Calculated properties

crystal	symmetry	case	theory	calculated Eg (direct) [eV]
C4H10N12O8	#15	pressure: 3 GPa	GW (G0W0 from r2SCAN)	6.042